Task: estimate the HSE06 result for a Ga vacancy with added H near the interface of amorphous HfO2 on amorphous InGaZnO4 (1.0 Å into the amorphous InGaZnO4 from interface 1) (remark: one site in one model; a metastable level; the defect moves or rebonds away from this site; includes a wider rearrangement of the stack; this method missed its lab check).
Answer: (-1/-2) charge transition level above the VBM of amorphous InGaZnO4 1.12 eV